{"formula": "VK2Br4", "sg": "No. 65", "xc": "DFT-HSE06", "calculated minimum direct energy gap [eV]": 3.92}
{"formula": "NiMgSrH4", "sg": "No. 198", "xc": "DFT-HSE06", "calculated minimum direct energy gap [eV]": 2.91, "bandgap calculated with spin–orbit coupling (SOC) [eV]": 2.79}
{"formula": "Na2Sn(C2O4)2", "sg": "C2/c", "xc": "DFT-HSE06", "calculated minimum direct energy gap [eV]": 4.14, "bandgap calculated with spin–orbit coupling (SOC) [eV]": 4.10, "calculated minimum direct band gap with spin-orbit coupling [eV]": 4.14}
{"formula": "SnInRbF6", "sg": "No. 149", "xc": "DFT-HSE06", "calculated minimum direct energy gap [eV]": 5.15, "bandgap calculated with spin–orbit coupling (SOC) [eV]": 4.77, "calculated minimum direct band gap with spin-orbit coupling [eV]": 5.12}
{"formula": "Ti3LiO6", "sg": "No. 8", "xc": "DFT-HSE06", "calculated minimum direct energy gap [eV]": 1.52}
{"formula": "sodium octafluoroprotactinate", "sg": "No. 221", "xc": "DFT-r2SCAN", "calculated minimum direct energy gap [eV]": 4.96, "bandgap calculated with spin–orbit coupling (SOC) [eV]": 4.72}
{"formula": "Ta3Bi7O18", "sg": "No. 12", "xc": "DFT-HSE06", "calculated minimum direct energy gap [eV]": 3.68, "bandgap calculated with spin–orbit coupling (SOC) [eV]": 3.19, "calculated minimum direct band gap with spin-orbit coupling [eV]": 3.25}
{"formula": "CsLiSO3·2H2O", "sg": "Cm", "xc": "DFT-HSE06", "calculated minimum direct energy gap [eV]": 6.39, "bandgap calculated with spin–orbit coupling (SOC) [eV]": 5.90}
{"formula": "C2H9N2O5PTi", "sg": "No. 14", "xc": "r²SCAN+U+rVV10", "calculated minimum direct energy gap [eV]": 3.88}
{"formula": "Ga2InKI4", "sg": "No. 10", "xc": "DFT-HSE06", "calculated minimum direct energy gap [eV]": 1.90, "bandgap calculated with spin–orbit coupling (SOC) [eV]": 1.82, "calculated minimum direct band gap with spin-orbit coupling [eV]": 1.83}
{"formula": "AlScN2", "sg": "No. 26", "xc": "GW (G0W0 from r²SCAN)", "calculated minimum direct energy gap [eV]": 4.58, "quasiparticle residue at the top of the valence band": 0.77, "CBM quasiparticle weight Z": 0.81}
{"formula": "SrK4Br6", "sg": "No. 167", "xc": "DFT-HSE06", "calculated minimum direct energy gap [eV]": 5.51, "bandgap calculated with spin–orbit coupling (SOC) [eV]": 5.36, "calculated minimum direct band gap with spin-orbit coupling [eV]": 5.36}
{"formula": "C10H10Br2Cu2N2", "sg": "P-1", "xc": "DFT-HSE06", "calculated minimum direct energy gap [eV]": 2.05, "bandgap calculated with spin–orbit coupling (SOC) [eV]": 2.02}
{"formula": "Na3SiO3(OH)·H2O", "sg": "P21/c", "xc": "DFT-HSE06", "calculated minimum direct energy gap [eV]": 5.78, "bandgap calculated with spin–orbit coupling (SOC) [eV]": 5.76}
{"formula": "Ba2SiSe4", "sg": "No. 62", "xc": "DFT-HSE06", "calculated minimum direct energy gap [eV]": 3.11, "bandgap calculated with spin–orbit coupling (SOC) [eV]": 3.06}
{"formula": "InLiNaF5", "sg": "No. 15", "xc": "DFT-r2SCAN", "calculated minimum direct energy gap [eV]": 5.98}